DFT results

- Re(NH3)2O(OH)2·2H2O in C2, No. 5: r2SCAN+rVV10 shear elastic modulus 23 GPa, Young's modulus E 59 GPa
- As2BaCoZn in I-4m2, No. 119: PBEsol shear elastic modulus 29 GPa, Young's modulus E 75 GPa
- Co2F2MgO10Si4 in P-1, No. 2: r2SCAN+U+rVV10 shear elastic modulus 29 GPa, Young's modulus E 75 GPa
- Br2MoN in Ama2, No. 40: r2SCAN+U+rVV10 shear elastic modulus 22 GPa, Young's modulus E 53 GPa